Simulation summary

formula & symmetry & functional & result & experiment \\
\hline
Na$_2$ZrS$_3$ & P2$_1$/m & rev-vdW-DF2 & calculated density 3.08 g/cm³; formation energy ΔE$_{cp}$ relative to the most competing phases 19 meV atom⁻¹ & - \\
Eu$_3$Ga$_2$As$_4$ & C2/c & GGA-PBE & calculated density 6.36 g/cm³; E$_{coh}$ 3.43 eV atom⁻¹; total DOS at the Fermi energy 0.18 per eV per atom & density 6.327 g/cm³ (monoclinic, single crystal, 200 K, calculated from X-ray cell) \\
Na$_2$LaBiO$_4$ & C2 & r²SCAN+rVV10 & calculated density 6.26 g/cm³; formation energy ΔE$_{cp}$ relative to the most competing phases 24 meV atom⁻¹; E$_{coh}$ 4.78 eV atom⁻¹ & - \\
SrCeN$_2$ & P4/nmm & r²SCAN & calculated density 6.13 g/cm³; formation energy ΔE$_{cp}$ relative to the most competing phases 48 meV atom⁻¹; E$_{coh}$ 5.19 eV atom⁻¹ & - \\
Ru$_3$As$_4$Te$_2$ & P2$_1$/c & r²SCAN & calculated density 8.39 g/cm³; formation energy ΔE$_{cp}$ relative to the most competing phases 7 meV atom⁻¹; E$_{coh}$ 4.34 eV atom⁻¹ & - \\
CrTcSbO$_6$ & P4$_2$nm & r²SCAN+U & calculated density 6.21 g/cm³ & - \\
RaAl$_2$Te$_4$ & Cccm & r²SCAN+rVV10 & calculated density 5.11 g/cm³; formation energy ΔE$_{cp}$ relative to the most competing phases -59 meV atom⁻¹; E$_{coh}$ 3.78 eV atom⁻¹ & - \\
kappa-gallium oxide & Pna2$_1$ & r²SCAN & calculated density 6.13 g/cm³; formation energy ΔE$_{cp}$ relative to the most competing phases 16 meV atom⁻¹; E$_{coh}$ 4.91 eV atom⁻¹ & Ga2O3 (C2/m): cohesive energy 4.94 eV per atom (heats of formation); Ga2O3 (α, corundum, R-3c): density 6.4666 g/cm³ \\